Calculated properties

Compound & System & Theory & Quadrupole coupling eQVzz/h of ²⁷Al [MHz] & Net spin on the atom (in its Voronoi cell) [electrons] \\
\hline
w-AlN & Fe on the Al site (Fe_Al), charge -1, spin 2, about Cs symmetry, nucleus: Al with 4 N at 1.84 to 1.91 Å, 3.13 Å from the atom with the most spin, mean of 2 alike & DD-PBE0 on HSE06 geometries & -4.67 & 0.007 \\